Q: What does r2SCAN meta-GGA give for Hf2ZrSe (Cmcm)?
A: The ħω_p is 2.93 eV, the root-mean-square Fermi velocity is 3.75 ×10⁵ m/s, the electrical resistivity times electron MFP is 22.6 ×10⁻¹⁶ Ω m², the ω_p,min is 2.58 eV, the maximum plasma frequency is 3.26 eV and the ρλ product along the best axis is 18.3 ×10⁻¹⁶ Ω m².

Task: estimate the r2SCAN meta-GGA result for Cu3Au-type Ir3Sc.
Answer: ħω_p 6.28 eV, root-mean-square Fermi velocity 4.48 ×10⁵ m/s and electrical resistivity times electron MFP 6.33 ×10⁻¹⁶ Ω m²

Q: What does r2SCAN meta-GGA give for Ca2Ga4MnPt3 (P-4m2, tetragonal)?
A: The ħω_p is 3.43 eV, the root-mean-square Fermi velocity is 4.22 ×10⁵ m/s, the electrical resistivity times electron MFP is 18.6 ×10⁻¹⁶ Ω m², the ω_p,min is 2.38 eV, the maximum plasma frequency is 3.85 eV and the ρλ product along the best axis is 14.7 ×10⁻¹⁶ Ω m².

Task: estimate the r2SCAN meta-GGA result for Pd3Hg (I4/mmm).
Answer: ħω_p 4.59 eV, root-mean-square Fermi velocity 4.73 ×10⁵ m/s, electrical resistivity times electron MFP 13.1 ×10⁻¹⁶ Ω m², ω_p,min 4.04 eV, maximum plasma frequency 4.84 eV and ρλ product along the best axis 11.5 ×10⁻¹⁶ Ω m²

Q: What does r2SCAN meta-GGA give for TaV4W5 (P4/mmm, tetragonal)?
A: The ħω_p is 6.88 eV, the root-mean-square Fermi velocity is 5.63 ×10⁵ m/s, the electrical resistivity times electron MFP is 6.79 ×10⁻¹⁶ Ω m², the ω_p,min is 5.98 eV, the maximum plasma frequency is 7.28 eV and the ρλ product along the best axis is 5.96 ×10⁻¹⁶ Ω m².

Task: estimate the r2SCAN meta-GGA result for Ge2Nb3SiTi3 (P-62m, hexagonal).
Answer: ħω_p 2.03 eV, root-mean-square Fermi velocity 2.27 ×10⁵ m/s, electrical resistivity times electron MFP 28.5 ×10⁻¹⁶ Ω m², ω_p,min 1.65 eV, maximum plasma frequency 2.20 eV and ρλ product along the best axis 24.6 ×10⁻¹⁶ Ω m²

Q: What does r2SCAN meta-GGA give for Ca2NiRh3Si4 (P-4m2)?
A: The ħω_p is 3.93 eV, the root-mean-square Fermi velocity is 4.08 ×10⁵ m/s, the electrical resistivity times electron MFP is 14.1 ×10⁻¹⁶ Ω m², the ω_p,min is 2.33 eV, the maximum plasma frequency is 4.53 eV and the ρλ product along the best axis is 10.8 ×10⁻¹⁶ Ω m².

Task: estimate the r2SCAN meta-GGA result for Co2Ge4Sm3 (C2/m, monoclinic).
Answer: ħω_p 2.11 eV, root-mean-square Fermi velocity 2.70 ×10⁵ m/s, electrical resistivity times electron MFP 32.4 ×10⁻¹⁶ Ω m², ω_p,min 1.59 eV, maximum plasma frequency 2.47 eV and ρλ product along the best axis 24.4 ×10⁻¹⁶ Ω m²